DFT results

RbNa2AuO2 (Pnnm) was studied in r²SCAN, where its cV(298 K) equals 0.370 J/(g K).

Within HSE, HgZnSe2 (P-4m2, No. 115) is found to have a high-frequency dielectric constant ε∞ of 7.77, a real part of the refractive index of 2.79, a n_max − n_min of 0.006, a sub-gap reflectivity R of 0.223 and an αe of 16.9 Å³ per formula unit.

Within r²SCAN, KCrSnS4 (Pm, No. 6) is found to have a Sn rms displacement from equilibrium along a, ⟨u_a²⟩^(1/2), at 298 K of 0.082 Å, a r.m.s. amplitude of vibration of tin parallel to the b axis at 298 K of 0.077 Å, a u_rms of Sn along c at 298 K of 0.124 Å, a S rms displacement from equilibrium along a, ⟨u_a²⟩^(1/2), at 298 K of 0.091 Å, a r.m.s. amplitude of vibration of sulfur parallel to the b axis at 298 K of 0.089 Å and a u_rms of S along c at 298 K of 0.110 Å.

Within r²SCAN, CaMgSn (Pnma, No. 62) is found to have a Sn rms displacement from equilibrium along a, ⟨u_a²⟩^(1/2), at 298 K of 0.097 Å, a r.m.s. amplitude of vibration of tin parallel to the b axis at 298 K of 0.088 Å and a u_rms of Sn along c at 298 K of 0.097 Å.

Within r²SCAN, BiRuS (P21/c, No. 14) is found to have a static dielectric constant ε0 of 36.1.

Sr3LaMnCrO8 (Amm2) was studied in r2SCAN+U, where its O rms displacement from equilibrium along a, ⟨u_a²⟩^(1/2), at 298 K equals 0.082 Å, its r.m.s. amplitude of vibration of oxygen parallel to the b axis at 298 K equals 0.083 Å and its u_rms of O along c at 298 K equals 0.080 Å.

Within r2SCAN with spin–orbit coupling, conduction electrons in tetragonal lead(II) tellurite is found to have a Seebeck coefficient (1e+18 cm⁻³ doping, 900 K) of -728 μV/K, a Seebeck coefficient (1e+19 cm⁻³ doping, 900 K) of -529 μV/K, a Seebeck coefficient (1e+20 cm⁻³ doping, 900 K) of -332 μV/K and a Seebeck coefficient (1e+21 cm⁻³ doping, 900 K) of -145 μV/K.

Hole carriers in IrTaO4 (I41md, No. 109) was studied in r2SCAN with spin–orbit coupling (remark: The undoped crystal's own electrons and holes change the coefficient by 10 μV/K or more up to 10¹⁸ per cm³ at 900 K, and the second set's often at heavier doping and lower temperature too. Those values hang on the gap, and on giving electrons and holes the same relaxation time. r2SCAN usually makes a gap too narrow. HSE06 gives these bands a gap of 2.34 eV), where its Seebeck coefficient (1e+18 cm⁻³ doping, 900 K) equals 636 μV/K, its Seebeck coefficient (1e+19 cm⁻³ doping, 900 K) equals 560 μV/K, its Seebeck coefficient (1e+20 cm⁻³ doping, 900 K) equals 364 μV/K and its Seebeck coefficient (1e+21 cm⁻³ doping, 900 K) equals 177 μV/K.